DFT results

Formula  Functional  Shortest bond from adsorbate C to surface Ir [Å]  Shortest bond from adsorbate O to surface Ir [Å]  Shortest bond from adsorbate Si to surface Ir [Å]  Longest C-C bond length within the adsorbate [Å]  Longest C-O bond length within the adsorbate [Å]  O-Si bond length within the adsorbate [Å]
SiOC(CH$_{3}$)(CHC(CH$_{3}$)(O))* on Ir(211)  rev-vdW-DF2  2.16  2.01  2.38  1.53  1.45  1.67